Computed values

r²SCAN, calibrated predicts that NbSnTi2 (#63) (element: Sn) has an isomer shift of ¹¹⁹Sn of 1.50 mm/s.
r²SCAN+rVV10, calibrated gives SnTe5 (#10) an isomer shift of ¹¹⁹Sn of 2.65 mm/s.
r²SCAN+rVV10, calibrated predicts that Ba4S5Sn (#79) has an isomer shift of ¹¹⁹Sn of 3.59 mm/s.
r²SCAN+rVV10, calibrated predicts that chalcopyrite ZnSnP2 (I-42d) has an isomer shift of ¹¹⁹Sn of 1.62 mm/s.